When interstitial oxygen diffusion in Re (P6_3/mmc, no. 194) (along [001], the fastest diffusion direction, p(H2O) = p(H2) = 1 bar, assuming a dilute solution and no compound formation) is calculated with r2SCAN+rVV10 + harmonic transition-state theory on rescaled r2SCAN geometries and vibrations (remark: the same calculation in r2SCAN missed its lab check on diffusivities; reaching this path from the most stable site may cost more), the log10 permeability in atoms/(m·s) at 100 °C is -27.2, the log10 permeability in atoms/(m·s) at 400 °C is -6.1 and the log10 permeability in atoms/(m·s) at 800 °C is 3.8.

We ran RPBE + harmonic transition-state theory on rescaled r2SCAN geometries and vibrations on interstitial carbon diffusion in ZrB2 (P6/mmm, no. 191) (C displacing B from its site, fast in-plane direction in (001), CH4 and H2 each at 1 bar, dilute, no compound formed) (remark: not checked against measurements) and found that its log10 permeability in atoms/(m·s) at 100 °C is -61.8, its log10 permeability in atoms/(m·s) at 400 °C is -21.8 and its log10 permeability in atoms/(m·s) at 800 °C is -3.0.

When interstitial oxygen diffusion in V2N (P-31m, no. 162) (fast-diffusion direction, which lies in the (001) plane, H2O/H2 atmosphere at 1 bar per gas, dilute-limit model excluding compound formation) is calculated with r2SCAN+rVV10 + harmonic transition-state theory on rescaled r2SCAN geometries and vibrations (remark: not checked against measurements; one saddle of the network is mostly a move of host atoms, with an assumed prefactor; beyond the dilute limit, so only a formal value), the log10 permeability in atoms/(m·s) at 100 °C is 1.4, the log10 permeability in atoms/(m·s) at 400 °C is 9.6 and the log10 permeability in atoms/(m·s) at 800 °C is 13.5.

When interstitial bromine diffusion in ZrN (Fm-3m, no. 225) (ground state Br on a N site with the N atom pushed out, 1 bar each of HBr and H2, dilute limit, no compound formation) is calculated with RPBE + harmonic transition-state theory on rescaled r2SCAN geometries and vibrations (remark: not checked against measurements; the small cell strains the interstitial, raising its energy; the small cell strains the saddle, raising its energy), the log10 permeability in atoms/(m·s) at 100 °C is -144.8, the log10 permeability in atoms/(m·s) at 400 °C is -72.9 and the log10 permeability in atoms/(m·s) at 800 °C is -39.4.